Simulation summary

Calculations on monoclinic Na2NdMnP2 (C2/c, monoclinic) with PBE yield an E_f of -0.50 eV per atom.